| Compound | Symmetry | Case | Functional | Unoccupied surface-state depth (Ec − Ess) [eV] | Mean of the two principal surface stresses (tension positive) [N/m] |
|---|---|---|---|---|---|
| KNH2 | P21/m | (110) surface, ending in H over H and KN | r²SCAN+rVV10 | 0.36 | 0.1 |
| SnCr₂TeO₈ | Cmmm, no. 65 | (100) face, 2 O termination above Cr₂SnTeO₄ | r²SCAN+U | 0.42 | -0.1 |
| delafossite GaCuO₂ | - | (011̄5) face, half a plane of Cu termination above O | r2SCAN meta-GGA | 0.24 | 1.3 |
| NiBaF₄ | Cmc2₁, no. 36 | (110) face, F termination above Ni | r²SCAN+U | 1.00 | 0.7 |